Simulation summary

[r²SCAN] Zr5Ti (Amm2): DOS at E_F = 0.80 per eV per atom
[r²SCAN] Hf2Nb2Zn (I4/mmm): DOS at E_F = 1.04 per eV per atom
[r²SCAN] Y₂Rh₃Si₅ (Ibam, orthorhombic): DOS at E_F = 0.38 per eV per atom
[r²SCAN] MnGaCr₄S₈ (F4̄3m, cubic): DOS at E_F = 0.34 per eV per atom
[r²SCAN] Sr₄PtAg (P4/mmm, tetragonal): DOS at E_F = 0.58 per eV per atom
[r²SCAN] HfFeSb (F4̄3m, cubic): DOS at E_F = 0.39 per eV per atom
[r²SCAN] FePd2 (Immm): DOS at E_F = 0.48 per eV per atom
[r²SCAN] Nb₃CoC (Cmcm, orthorhombic): DOS at E_F = 0.65 per eV per atom
[r²SCAN] Ba₈Pd₂PtAu (P2/m, monoclinic): DOS at E_F = 0.44 per eV per atom
[r²SCAN] Ta₃MnAl₂C (Fd3̄m, cubic): DOS at E_F = 0.28 per eV per atom
[r²SCAN] Sr₂AgZn₄Al₃ (P4̄m2, tetragonal): DOS at E_F = 0.44 per eV per atom
[r²SCAN] Ce₂Fe₁₂P₇ (P6̄, hexagonal): DOS at E_F = 0.25 per eV per atom
[r²SCAN] Ba2Au7Ga12 (P-3): DOS at E_F = 0.37 per eV per atom
[r2SCAN+rVV10] Ag₄SbTe₂ (C2, monoclinic): DOS at E_F = 0.28 per eV per atom
[r²SCAN] Ca₃Ni₄Sn₂ (C2/m, monoclinic): DOS at E_F = 0.57 per eV per atom
[r²SCAN] Ag₃Au₆Ge (P2₁/m, monoclinic): DOS at E_F = 0.30 per eV per atom